Simulation summary

Within transition-state theory on rev-vdW-DF2//r2SCAN+rVV10, MoO2Cl2 adsorbed on a full inhibitor layer of butyltrihydroxysilane (bound by Si(nBu)(OH)3 → SiC4H11O3* + ½ H2; 5.6 per nm²), less one molecule per cell, on bare TiN(100) (1.78 nm² cell, gas at 10 Pa) (remark: not checked against measurements; it binds more strongly between the inhibitors; with estimated vibrations) is found to have a log10 θ_mol,eq (fractional, non-reactive) at 400 °C of -9.7.
Bis(cyclopentadienyl)ruthenium adsorbed on a full inhibitor layer of (dimethylamino)trimethylsilane (bound by SiMe3(NMe2) → SiC5H14N* + ½ H2; 1.9 per nm²) on clean Ru(0001) surface (10 Pa gas pressure, 1.57 nm² cell) was studied in transition-state theory on optB88-vdW//r2SCAN+rVV10 (remark: not checked against measurements; with estimated vibrations), where its log10 θ_mol,eq (fractional, non-reactive) at 250 °C equals -6.8.